First-principles data

[optB88-vdW on rev-vdW-DF2 geometries] bare rutile SnO2(110), ordered monolayer of the phosphonic acid C7H9O3P (R-PO(OH)2 → RPO3H* + H*, R = benzyl, H* on a surface anion) (remark: not checked against measurements; sensitive to the slab's thickness; a small difference, which magnifies errors; at one density or more, a proton has passed between the heads, so the equation gives their average form; at one density or more, protons moved, so the layer isn't quite the equation's product): reaction energy ΔEr per molecule inserted into the monolayer (from 2.33 to 3.11 molecules/nm², negative if downhill) = -2.6 eV
[optB88-vdW on rev-vdW-DF2 geometries] alpha-phase Al₂O₃ with a clean exposed (1-102) plane, ordered monolayer of the amine C12H27N (R-NH2 → RNH2*, R = dodecyl) (remark: not checked against measurements; a small difference, which magnifies errors): reaction energy ΔEr per molecule inserted into the monolayer (from 2.74 to 4.11 molecules/nm², negative if downhill) = -3.3 eV
[BEEF-vdW on rev-vdW-DF2 geometries] bare monoclinic ZrO2(001), ordered monolayer of the phosphonic acid C10H6F17O3P (R-PO(OH)2 → RPO3H* + H*, R = 1H,1H,2H,2H-perfluorodecyl, H* on a surface anion) (remark: not checked against measurements; the surface may rebuild to a lower form; a small difference, which magnifies errors; at one density or more, protons moved, so the layer isn't quite the equation's product; at one density or more, includes a rearrangement of the surface; at one density or more, the reference surface relaxed to a lower form): reaction energy ΔEr per molecule inserted into the monolayer (from 1.86 to 2.48 molecules/nm², negative if downhill) = -2.3 eV